Simulation summary

DD-PBE0 on HSE06 geometries predicts that the (Ti_{Al} + Be_{Al}) complex in wurtzite AlN (charge -1, spin 1/2, about Cs symmetry, nucleus: Al with 4 N at 1.85 to 1.92 Å, 3.07 Å from the atom with the most spin, mean of 2 alike) (remark: the isotropic part lacks core polarization) has an isotropic component of the aluminum-27 hyperfine interaction of 4.44 MHz and an axial part b of the aluminum-27 hyperfine interaction (A∥ = A_iso + 2b) of 0.93 MHz.